MoO₃ in Pc | r2SCAN and r2SCAN+rVV10 (remark: signs depend on the cell's orientation) | r62 (ionic): 8.84 pm/V | r53 (ionic): 4.17 pm/V | r42 (ionic): 5.14 pm/V | r11 (ionic): 3.31 pm/V | r13 (ionic): -2.36 pm/V | r33 (ionic): 1.46 pm/V